PBEsol gives GeS2 (I-42d) (temperature: 300) a lattice thermal conductivity κl parallel to c at T = 300 K from Boltzmann transport calculations with the PBEsol functional of 5.98 W m⁻¹ K⁻¹. r2SCAN+U gives CaCr3(P2O7)2 (P21/c) (remark: the crystal is unstable) a negative of the reaction energy with ice of 1.45 eV per molecule.